{"formula": "fragmentation of surface-bound Mo(NH₃)I₂ into surface-bound MoI₂ and NH₃ on the (001) face of beta-Mo₂N terminated by molybdenum and nitrogen", "xc": "RPBE//rev-vdW-DF2", "remark": "this method puts whole depositions too far uphill; the program warned about an electronic state", "reaction energy at infinite separation of the adsorbed species [eV]": -0.04}